H bound to the Zr vacancy in ZrB₂ (zirconium diboride) (P6/mmm, no. 191) was studied in r²SCAN (remark: not checked against measurements), where its log₁₀ c_v for 50% H trapping at 100 °C (c_v in vacancies per host atom) equals -17.3, its log₁₀ c_v for 50% H trapping at 400 °C (c_v in vacancies per host atom) equals -10.1 and its log₁₀ c_v for 50% H trapping at 800 °C (c_v in vacancies per host atom) equals -6.7.